Compound; Symmetry; Case; Theory; Remark; ΔE_f [eV atom⁻¹]; lab value
tetragonal intermetallic Sc2In3; P4/m; -; DFT-PBEsol; -; -0.5; -
monoclinic intermetallic LaCoAl; P21/c; -; DFT-r2SCAN; -; -0.3; -
monoclinic Y2IrGe (yttrium iridium germanide); P21/m; -; PET-OMAD-S (machine-learned potential); -; -0.9; -
tetragonal CrBr2 (chromium bromide); P42/mnm; -; SevenNet-0 (machine-learned potential); -; -0.8; CrBr2 (monoclinic, C2/m): formation enthalpy -72.2 kcal/mol (298 K)
rhombohedral intermetallic Y4PdCu2Zn; R-3m; -; r2SCAN+rVV10; doubtful: it includes the strain energy of another functional's geometry; -0.4; -
orthorhombic intermetallic YNi3AlTl; Imma; -; TM; doubtful: it includes the strain energy of another functional's geometry; -0.3; -
MgTaRu2; Fm-3m; -; DFT-PBEsol; -; -0.3; -
monoclinic intermetallic Ti10PdPt; C2/m; -; DFT-r2SCAN; -; -0.3; -
tetragonal intermetallic Ti4CoBi2; I4/mcm; -; DFT-PBEsol; -; -0.4; -
cubic Zr6In2N (zirconium indium nitride); Fm-3m; -; r2SCAN+SOC; doubtful: it includes the strain energy of another functional's geometry; -0.7; -
Cu9AlIn2; Immm; -; vdW-DF3-opt2; doubtful: it includes the strain energy of another functional's geometry; 0.0; -
orthorhombic Ag2GeS3; Cmc21; -; DFT-r2SCAN; -; -0.3; formation enthalpy -198 kJ/mol (298 K, EMF)
tetragonal intermetallic Sc9ZrIn2; P4/mmm; -; DFT-HSE06; -; -0.2; -
tetragonal intermetallic Ti6FeCo3Zn2; I4mm; -; PET-OMat-S (machine-learned potential); -; -0.3; -
NbMoN; P3m1; -; MS0; doubtful: it includes the strain energy of another functional's geometry; -0.4; -
hexagonal Pd3Ni3Ge2Si; P-62m; -; r2SCAN+rVV10; doubtful: it includes the strain energy of another functional's geometry; -0.5; -
UPdSn; P63/mmc; -; PBEsol+D3(BJ); doubtful: it includes the strain energy of another functional's geometry; -0.4; -
Hf3Ti2Se8Te2; Cm; -; DFT-r2SCAN; doubtful: it includes the strain energy of another functional's geometry; -1.3; -
monoclinic intermetallic Sc5Co2; C2/c; -; DFT-HSE06; doubtful: it includes the strain energy of another functional's geometry; -0.1; -
orthorhombic BaMgCdPAs; Cmc21; -; DFT-PBEsol; -; -0.7; -
triclinic La4InGa3O12 (lanthanum indium gallium oxide); P-1; -; TM; doubtful: it includes the strain energy of another functional's geometry; -2.8; -
monoclinic Zr4TaS10 (zirconium tantalum sulfide); C2/m; 2D sheet, 1 layer thick; DFT-r2SCAN; doubtful: it includes the strain energy of another functional's geometry; -1.7; -
Co3PtAl4; Im-3m; -; RPA@PBEsol; doubtful: it includes the strain energy of another functional's geometry; -0.6; -
Na10CuAgAs4; P2/m; -; PET-OMat-S (machine-learned potential); -; -0.4; -